According to r2SCAN+SOC, Al<sub>3</sub>WTi<sub>2</sub> (Cmmm) has an atomic volume of 15.6 A^3/atom. At the HSE level, HfWTi2C4 (Pmmm) shows a calculated bandgap of 0.00 eV. According to GGA-PBEsol, MoVF<sub>6</sub> (R-3) (ε_[11-20] = +2.25%, uniaxial) has an atomic volume of 13.6 A^3/atom. At the AM05 level, TaRuVO<sub>6</sub> (P4<sub>2</sub>nm) shows a highest spin magnetic moment among all atomic sites of 0.002 Bohr magnetons. According to HSE, ordered NaSn<sub>0.5</sub>Ge<sub>0.5</sub>Cl<sub>3</sub> (R3) (with the lattice vectors of Na<sub>2</sub>SnGeBr<sub>6</sub>) (remark: doubtful: a control may not isolate what it is meant to, or may not be quite as described; without LO-TO splitting) has a highest-frequency Γ mode without LO–TO splitting of 312 1/cm. At the MACE-MPA-0 (machine-learned potential) level, MoW5Pt2 (C2/m) shows an isotropic shear modulus μ (Hill approximation) of 67.52 GPa, an isotropic Young's modulus in the Voigt–Reuss–Hill (VRH) scheme of 186.6 GPa, a Γ-point frequency of the computational cell's topmost phonon branch of 170.2 1/cm, an energy of mixing ΔE<sub>mix</sub> (reference states: Mo<sub>3</sub>Pt and W<sub>3</sub>Pt, both in space group P2/m) of -4.104 meV per atom, a ν<sub>VRH</sub> of 0.382 and a longitudinal wave velocity of the polycrystalline aggregate of 4.370 km s⁻¹. According to r²SCAN, FeF4 (Cmmm) (remark: not the ground state) has a highest spin magnetic moment among all atomic sites of 3.191 Bohr magnetons. According to LDA, Mg<sub>3</sub>Te<sub>2</sub>S (Cc) (P = 1.5 GPa) has an ε<sub>∞</sub> (isotropic average) of 5.316 and a long-wavelength refractive index n<sub>∞</sub> averaged over polarisation directions of 2.306.